First-principles data

Within HSE06, Si replacing Hf complexed with W replacing Hf in ordered Hf<sub>0.5</sub>Zr<sub>0.5</sub>O<sub>2</sub> [Pc] (polar orthorhombic phase, Hf and Zr in alternate (001) planes, charge -1, spin 3/2, about C1 symmetry, nucleus: Hf with 7 O at 2.04 to 2.31 Å, 3.44 Å from the atom with the most spin) (remark: hardly checked against measurements for such a metal; the isotropic part lacks core polarization) is found to have an isotropic component of the ¹⁷⁷Hf hyperfine tensor of 4.92 MHz and a dipolar ¹⁷⁷Hf hyperfine coupling constant T (A∥ = a<sub>iso</sub> + 2T) of 0.21 MHz. Within HSE06+D3(BJ)//r2SCAN+rVV10, Ir adatom on monolayer WSe<sub>2</sub>, biaxial tensile strain ε = 3%, single-adatom limit (remark: the same calculation in r2SCAN+rVV10 missed its lab check on metal adatoms) is found to have an E<sub>ads</sub> (vs. isolated atom, negative = bound) of -2.744 eV. Within B3LYP-D4/C-PCM, the first intermediate in the aqueous cleavage of the Si-Ge bond of Si(GeH3)3-GeH3 (a cluster model of SiGe) by F⁻ with NH4⁺ (3 further explicit waters, etchant at 1 mol/L, its parts already together, associative path; at this point: adduct) is found to have a r(Si–Ge_leaving) of 2.396 angstrom, a length of the new Si-F bond of 1.867 angstrom and an angle subtended at the central atom by the added group and the leaving group of 91 °. Hf diffusion along the Σ5 (210)[001] symmetric tilt grain boundary in fcc Rh was studied in r2SCAN (remark: this method missed its lab check), where its energy of the segregated solute minus that at its most stable site in bulk Rh equals -0.45 eV. Y replacing Al in wurtzite AlN (net spin 1 μB at charge +1 and 0 μB at charge 0) was studied in r2SCAN (remark: one charge would lose its carrier to a band; this method missed its lab check), where its (+/0) CTL above the VBM equals -0.24 eV and its (+/0) CTL below the CBM equals 5.15 eV. Within HSE06 on r2SCAN+rVV10 geometries, iron-doped GaN, rocksalt phase, doping level 4.17% of cation sites (stress-free, one quasi-random Ga46Fe2N48 cell) (remark: the same calculation in r2SCAN+rVV10 missed its lab check) is found to have a total energy difference with respect to the wurtzite phase of 921.7 meV per formula unit. N<sub>2</sub> adsorbed on the Ir(111) surface precovered with 7.8 × 10^14 CO/cm² (1.03 nm² cell) was studied in r2SCAN+rVV10//rev-vdW-DF2 (remark: the same calculation in rev-vdW-DF2 missed its lab check on clean surfaces), where its E<sub>ads</sub> (negative if bound) equals -0.37 eV and its coverage-induced change in adsorption energy from the clean surface (positive if weaker) equals 0.41 eV. A Zn atom (neighbours O at 1.92, 1.99 and 2.03 Å; H at 1.71 Å; nearest metal Zn at 2.93 Å; 1.71 Å from the defect) at an O vacancy holding one H (charge 0; as H on metal; the missing O was bonded to 5 Zn; nearest metals Zn at 2.0 Å, Zn at 2.2 Å, Zn at 2.2 Å, Zn at 2.4 Å and Zn at 2.5 Å) in amorphous Ga-Zn oxide (Ga:Zn = 1:5) was studied in LAK on r2SCAN geometries (remark: a learned potential made the glass; it may ionize in a larger cell; this form is never the stable one in HSE06), where its s-orbital spin population in the atom's PAW sphere equals 0.003 electrons, its p-electron spin moment of the atom within its PAW sphere equals 0.006 electrons and its d contribution to the atomic spin moment inside the PAW sphere equals 0.002 electrons.